Calculated properties

- Sr4Sb2O (I4mm): GGA-PBEsol lowest optical phonon at the zone centre (negative if imaginary) 65.85 cm⁻¹
- ScAgTe2O8 (Cmmm): MACE-MPA-0 (machine-learned potential) lowest optical phonon at the zone centre (negative if imaginary) 53.99 cm⁻¹
- Pt-Sn compound Pt₅Sn (Cmmm): PET-OMAD-S (machine-learned potential) lowest optical phonon at the zone centre (negative if imaginary) 88.44 cm⁻¹
- Ru-Fe-Ir compound Ru₄FeIr₄ (I4/mmm): GGA-PBEsol lowest optical phonon at the zone centre (negative if imaginary) 127.1 cm⁻¹
- RhBi4 (P4/nbm): GGA-PBEsol lowest optical phonon at the zone centre (negative if imaginary) 48.97 cm⁻¹
- Ba₂GeNAs (P2₁/m): PET-MAD-S 1.6 (machine-learned potential) lowest optical phonon at the zone centre (negative if imaginary) 50.67 cm⁻¹
- ZnV₂O₆ (zinc vanadium oxide) (Amm2): r²SCAN lowest optical phonon at the zone centre (negative if imaginary) 46.93 cm⁻¹
- TlInF₃ (thallium indium fluoride) (I4/mmm): SevenNet-l3i5 (machine-learned potential) lowest optical phonon at the zone centre (negative if imaginary) 15.86 cm⁻¹
- TiRuO3 (P21/m): GGA-PBEsol lowest optical phonon at the zone centre (negative if imaginary) 90.17 cm⁻¹
- Y-Ni-Au compound YNiAu (P2₁/c): MACE-MPA-0 (machine-learned potential) lowest optical phonon at the zone centre (negative if imaginary) 57.41 cm⁻¹
- TiSiSb (P4/nmm): PET-OMAD-S (machine-learned potential) lowest optical phonon at the zone centre (negative if imaginary) 110.2 cm⁻¹
- ordered MoS₁.₅Te₀.₅ (C2/m): SevenNet-l3i5+D3(BJ) (machine-learned potential) lowest optical phonon at the zone centre (negative if imaginary) 12.07 cm⁻¹
- Ni-Ag-Cu-Al compound NiAgCu₂Al₆ (Cm): PET-OMat-S (machine-learned potential) lowest optical phonon at the zone centre (negative if imaginary) 84.68 cm⁻¹
- Pt-Ag-Cu compound Pt₂AgCu₄ (R3m): GGA-PBEsol lowest optical phonon at the zone centre (negative if imaginary) 36.41 cm⁻¹
- Al2AsSb (P3m1): GGA-PBEsol lowest optical phonon at the zone centre (negative if imaginary) 40.09 cm⁻¹
- Y2ScGe2 (P4/mbm): GGA-PBEsol lowest optical phonon at the zone centre (negative if imaginary) 98.18 cm⁻¹
- VPtB (vanadium platinum boride) (Cmcm): GGA-PBEsol lowest optical phonon at the zone centre (negative if imaginary) 93.59 cm⁻¹
- Mg-Ir-Zn compound Mg₂IrZn₂ (C2/c): PET-OMAD-S (machine-learned potential) lowest optical phonon at the zone centre (negative if imaginary) 90.74 cm⁻¹
- Ba-Ga-Sn compound Ba₂GaSn₆ (Fm3̄m): PET-OMAD-S (machine-learned potential) lowest optical phonon at the zone centre (negative if imaginary) 20.61 cm⁻¹
- Ga₅NPAs₃ (Cm): GGA-PBEsol lowest optical phonon at the zone centre (negative if imaginary) 65.85 cm⁻¹
- Pd₂Si (palladium silicide) (P4/nmm): SevenNet-l3i5 (machine-learned potential) lowest optical phonon at the zone centre (negative if imaginary) 66.75 cm⁻¹
- Mn₂Co₄Ga₂C (manganese cobalt gallium carbide) (I4/mmm): PET-OMat-S (machine-learned potential) lowest optical phonon at the zone centre (negative if imaginary) 86.17 cm⁻¹
- La2Sc2Ge2N (I4/mmm): GGA-PBEsol lowest optical phonon at the zone centre (negative if imaginary) 86.29 cm⁻¹
- Co-Ag-Cu compound Co₃Ag₃Cu (R3m): PET-OMat-S (machine-learned potential) lowest optical phonon at the zone centre (negative if imaginary) 37.62 cm⁻¹
- NaAlP2Se6 (C2): rVV10 lowest optical phonon at the zone centre (negative if imaginary) 55.42 cm⁻¹
- Hf₄Se (hafnium selenide) (I4̄2d): GGA-PBEsol lowest optical phonon at the zone centre (negative if imaginary) 75.15 cm⁻¹
- Y2HfN3 (P-3m1): SevenNet-l3i5 (machine-learned potential) lowest optical phonon at the zone centre (negative if imaginary) 92.89 cm⁻¹
- LiMnIrO6 (P312): PET-OMat-S (machine-learned potential) lowest optical phonon at the zone centre (negative if imaginary) 167.1 cm⁻¹
- Mo-Ni compound MoNi₂ (Cmcm): GGA-PBEsol lowest optical phonon at the zone centre (negative if imaginary) 153.3 cm⁻¹
- Mn₂HfWO₈ (manganese hafnium tungsten oxide) (Cmmm): GGA-PBEsol (remark: not the ground state) lowest optical phonon at the zone centre (negative if imaginary) 51.67 cm⁻¹
- CaZnGe (calcium zinc germanide) (P6̄m2): MACE-MPA-0 (machine-learned potential) lowest optical phonon at the zone centre (negative if imaginary) 50.30 cm⁻¹
- Ag-Cu-Sn compound AgCu₂Sn₄ (R3̄m): GGA-PBEsol lowest optical phonon at the zone centre (negative if imaginary) 57.38 cm⁻¹